Simulation summary

ordered In₀.₅Al₀.₅N (#156), -2% equibiaxial strain in (11-20) | HSE06@PBE | calculated band gap: 2.15 eV; vs measured: In0.5Al0.5N (alloy, wurtzite, P63mc): optical gap 2.56 eV (film, sputtered on sapphire, degenerate n-type 10^20-10^21 cm-3, Burstein-Moss shifted)
ordered Si₀.₅Ge₀.₅ (#51), +2% equibiaxial strain in (010) | LDA (remark: doubtful: so small a gap may close between the k-points) | calculated band gap: 0.09 eV; vs measured: Si0.5Ge0.5 (alloy, amorphous): optical gap 1.45 eV (film, hydrogenated a-Si,Ge:H, about 50 at.% Ge, glow discharge, Tauc plot)